Formula; Symmetry; Case; experimental value; Method; Remark; Electron affinity (EA) [eV]
trigonal Ag2Cl6Hf; P-31m; two-dimensional crystal, 2 layers; -; DFT-LDA; -; 4.73
hexagonal SeTeZr; P6_3mc; two-dimensional crystal, 2 layers; -; DFT (r2SCAN); -; 4.95
Sb2SSeTe; -; sheet; -; TASK; -; 4.02
monazite-type strontium selenate(001) slab; -; 6.9 Å film; -; hybrid DFT (HSE06); -; 2.81
trigonal CuS2Y(11-20) slab; P3m1; 3.9 Å film; -; DFT (PBEsol); -; 2.97
tetragonal CdPb4S5(100) slab; I4/m; 9.2 Å film; -; DFT (PBEsol); -; 3.50
KHg2AlS4; I222; (010) surface, 11.2 Å film; -; HSEsol+SOC; -; 3.94
monoclinic NbO4Rh(010) slab; P2/c; 17.1 Å film; -; HISS; -; 5.36
tetragonal phosphonium bromide (PH4Br); P4/nmm; two-dimensional crystal, 3 layers; -; r2SCAN+D3(BJ); -; 3.51
orthorhombic TlO4Cl; Pnma; (001) surface, 3.7 Å film; -; HSEsol+SOC; -; 2.88
rhombohedral Br2CaHg(11-20) slab; R-3m; 10.4 Å film; -; HSE12s+SOC; doubtful: the result may owe much to the strain of another method's geometry; 2.40
rhombohedral As4BGa2In(11-20) slab; R3m; 7.8 Å film; -; hybrid DFT (HSE06); -; 3.82
Ge2S3Se5Sn2; -; two-dimensional crystal; -; DFT (r2SCAN); doubtful; 5.70
low cristobalite (silicon(IV) oxide); -; (001)-oriented surface, 8.8 Å film; SiO2 (amorphous): electron affinity = 0.9 eV (298 K); optB88-vdW; -; 4.16
monoclinic Cl6In2Zr(001) slab; C2/m; 22.9 Å film; -; DFT (r2SCAN); doubtful: the cell may not be fully relaxed; 4.15
monoclinic MoS10Ta2W2; Cm; two-dimensional crystal, 1 layer; -; r2SCAN+SOC; -; 5.71
hexagonal AuPSr(11-20) slab; P-6m2; 6.4 Å film; -; DFT (r2SCAN); -; 3.69
Ga3NPAs; Imm2; (100) surface, 7.4 Å film; -; MS2; -; 4.73
monoclinic CuMnSrTe3(010) slab; P2_1/m; 4.1 Å film; -; DFT (r2SCAN); -; 4.94
tetragonal BiBrCa4Te2(100) slab; I4/mmm; 15.7 Å film; -; HISS+SOC; -; 2.35
rhombohedral Bi2Se2Te; R3m; two-dimensional crystal, 1 layer; -; r2SCAN+D3(BJ); doubtful; 4.40
rhombohedral AgF2Rb(10-10) slab; R-3m; 4.7 Å film; -; DFT (PBEsol); -; 2.49
trigonal KRhTe2(10-10) slab; P-3m1; 14.1 Å film; -; DFT (r2SCAN); -; 3.64
tetragonal As2O2Sr2Zn3(100) slab; I4/mmm; 8.1 Å film; -; vdW-DF-C09; -; 3.13